First-principles data

* monoclinic Nb2Ni7 (space group C2/m), (001) facet, d_slab = 5.9 Å: r2SCAN (remark: doubtful) N(E) within ~0.2 eV of E_F 1.050 states/eV per atom